Simulation summary

With GFN1-xTB (tight binding), we obtain for Al3InP4 (P-43m) a V/N of 22.6 Å^3/atom.